- PSe₂Sr₄ (space group Cmcm, orthorhombic), S_{P} defect, 1 in 6: r²SCAN+SOC (remark: doubtful: it includes the strain energy of another functional's geometry) substitutional energy -1.01 eV
- CMoS(010) surface (space group Cmc2₁, orthorhombic), 5.0 Å film: PBEsol+DMFT largest local d moment surviving at long times in the paramagnet 0.109 μB, largest instantaneous d-shell moment m_inst 1.744 μB
- AlCl₄F₄Rb₂Sc (space group I4/mmm, tetragonal): r²SCAN formation energy from the elements -3.04 eV atom⁻¹
- Zr3Mn3Ge2Si, (10-10) film, about 11 Å thick (on the ordered crystal's own axes), with Pb for the outermost Ge: HSE06 net magnetization 0.88 μ_B/atom
- Al₄Co₂NiRu (space group P4/mmm, tetragonal), neutral Nᵢ defect, 32-atom cell, from the pure elements: PBEsol ΔE_f 1.17 eV
- AgCl₆Cs₂Ir (space group Fm3̄m, cubic): PET-OMat-S (machine-learned potential) polycrystalline longitudinal sound velocity 2.796 km s⁻¹, speed of sound (shear waves, polycrystal) 1.188 km s⁻¹, θ_D from elastic constants 132.0 K
- AgMgSr₂(110) surface (space group P4/mmm, tetragonal), 5.5 Å film: mBEEF (remark: doubtful: it includes the strain energy of another functional's geometry) surface energy σ 0.41 J m⁻²
- AlCu₂GaO₄ (space group Imm2, orthorhombic): PBEsol electron band mass 0.55 m0
- RhNiP (space group P31m), S substituting for P (3-fold site), 1 in 9: r²SCAN lattice parameter along the a axis 5.949 Å, c lattice constant 3.501 Å, average distance from the dopant site to its 3 nearest neighbors 2.160 Å, relative change in volume per atom 0.756 %
- aragonite (CCaO₃), (001) facet, 15.9 Å film: r²SCAN+D3(BJ) calculated minimum direct energy gap 4.803 eV
- TaNbW4Mo2 (space group P-4m2), Zr substituting for W (site 1 of 3), 6.25% Zr: PBEsol DOS near E_F (about ±0.4 eV) 0.498 states/eV per atom
- InNiPdY, (110) slab, about 9 Å thick, with Tl for the outermost In: PBEsol work function φ 3.52 eV
- RaHfS3 (space group Amm2): SCAN+rVV10 calculated largest gap near E_F 1.009 eV, calculated HOMO-LUMO energy gap ΔE_HL 1.009 eV
- ZnTe (space group F-43m): B3PW91 calculated largest gap near E_F 2.463 eV, calculated HOMO-LUMO energy gap ΔE_HL 2.463 eV; vs lab value: band gap = 2.25 eV (zinc blende)
- PtTeY₂ (space group R3̄m, rhombohedral): PBEsol (remark: without LO-TO splitting) highest phonon wavenumber at q = 0 (without LO–TO splitting) 171 cm⁻¹
- Bi₂Se₂Te (space group R3m, rhombohedral), nanosheet, 1 layer: TASK m_h* (harmonic average over directions) 0.468 m0
- Al₂Co₃NiPt₄ (space group Amm2, orthorhombic): EAM (force field) cell volume per atom 13.4 Å^3/atom
- C₃Si₂Ta (space group Cm, monoclinic), W_{Ta} defect (site 2 of 2), 1 in 6: optB88-vdW (remark: doubtful: it includes the strain energy of another functional's geometry) substitutional energy 1.07 eV
- MnPtAl (space group P63/mmc), (11-20) surface, 8.6 Å film: BEEF-vdW DOS near E_F (about ±0.2 eV) 0.713 states/eV per atom, spin polarisation in the vicinity of the Fermi level -38.06 %, largest single-site spin moment (m_max) 3.617 μB
- Ge₃SeSn₂Te₄(112̄0) surface (space group R3m, rhombohedral), 8.7 Å film: SCAN+rVV10 ionization potential 4.94 eV
- AsLa₈S₃Te₄ (space group R3̄m, rhombohedral), O_{S} defect, 1 in 6: r²SCAN lattice parameter along the a axis 8.646 Å, c lattice constant 22.00 Å, average distance from the dopant site to its 6 nearest neighbors 2.752 Å, relative change in volume per atom -2.003 %
- GeTa (space group P2₁3, cubic): HSE12s DOS near E_F (about ±0.4 eV) 0.271 states/eV per atom
- La₄Ni₃Pb₄ (space group R3, rhombohedral): PBEsol+DMFT largest local d moment surviving at long times in the paramagnet 0.070 μB, largest instantaneous d-shell moment m_inst 1.010 μB
- F₄Ir (space group Fdd2, orthorhombic): OFR2 net magnetization 0.20 μ_B/atom
- Pt₂RhRu₃ (space group P3m1, trigonal): r²SCAN DOS near E_F (about ±0.4 eV) 1.020 states/eV per atom
- CuO₃Y (space group Pnma, orthorhombic), Ba_{Y} defect, 1 in 8: PET-OMat-S+D3(BJ) (machine-learned potential) substitutional energy 4.81 eV
- HfSeH2 (space group R-3m): rVV10 calculated minimum direct energy gap 0.948 eV
- SSn(001) surface (space group P4/nmm, tetragonal), 23.0 Å film: LDA ionization potential 4.41 eV; vs lab value: SSn (Pnma): ionisation energy = 4.71 eV (single crystal, 300 K, XPS)
- GeSn (space group R3̄m, rhombohedral), Al_{Sn} defect (next to 4 Ge), 1 in 16: rev-vdW-DF2 DOS near E_F (about ±0.4 eV) 0.146 states/eV per atom
- GeO₆ScTa (space group P4₂nm, tetragonal), Ti_{Sc} defect, 1 in 4: SevenNet-l3i5 (machine-learned potential) substitutional energy 1.64 eV
- HfPd₄Pt₃(010) surface (space group Immm, orthorhombic), 9.9 Å film: LDA (remark: doubtful: it includes the strain energy of another functional's geometry) surface energy σ 2.51 J m⁻²
- WPtAu (space group P4/nmm), (110) surface, 9.8 Å film: PBEsol surface energy σ 2.52 J m⁻²